First-principles data

Within r2SCAN on HSE06 geometries, the complex formed by C substituting for O and Ti substituting for Zr (C_O–Ti_Zr) in monoclinic zirconium oxide [P21/c, No. 14] (charge -1, spin 1/2, on the O site with 4 Zr at a mean 2.21 Å, about C1 symmetry, nucleus: O with 1 Ti at 2.02 Å and 2 Zr at 2.06 to 2.13 Å, 2.74 Å from the atom with the most spin) (remark: this charge is never the stable one) is found to have a ¹⁷O quadrupolar coupling constant CQ of -1.17 MHz and a spin density integrated over the atom's Voronoi cell of 0.015 electrons.

The complex formed by Hf substituting for Al and an O self-interstitial (Hf_Al–O_i) in alpha-aluminium oxide (charge 0, spin 1/2, about C1 symmetry, nucleus: O with 4 Al at 1.86 to 1.98 Å, 2.27 Å from the atom with the most spin) was studied in r2SCAN on HSE06 geometries (remark: this charge is never the stable one), where its ¹⁷O quadrupolar coupling constant CQ equals 1.97 MHz and its spin density integrated over the atom's Voronoi cell equals 0.041 electrons.

Within DD-PBE0 on HSE06 geometries, Sc on Hf's site next to a vacancy of O in monoclinic HfO2 [P21/c] (charge 0, spin 1/2, on the O site with 3 Hf at a mean 2.08 Å, about C1 symmetry, nucleus: O with 3 Hf at 2.05 to 2.11 Å, 2.11 Å from the atom with the most spin) (remark: the sign means little, as η is near 1) is found to have a ¹⁷O quadrupolar coupling constant CQ of -1.34 MHz.